First-principles data

bare Mo(110), surface Mo atom (bonded to 10 Mo, and to Si of the adsorbate; level with the adsorbate-free surface's top heavy atom; one of 2 alike) beside reacted SiH3Cl (split into SiH2 (on Mo), H (on Mo) and Cl (on Mo)), coverage 0.89 per nm²; PBEsol ΔSCF on r2SCAN+rVV10 geometries (remark: its lab check passed, but had no case like this; other products may be lower); binding energy of the Mo 3d5/2 photoemission line (zero at the Fermi level, calibrated using one measured line) 227.63 eV; binding energy offset of the molybdenum 3d5/2 photoemission peak from the substrate's own peak -0.27 eV